rhombohedral MoLu6O12 (on the lattice of Y6MoO12) was studied in HSE06, where its mean nearest-neighbour distance equals 2.082 Å and its mean distance between the lutetium site and the 7 closest atoms equals 2.344 Å.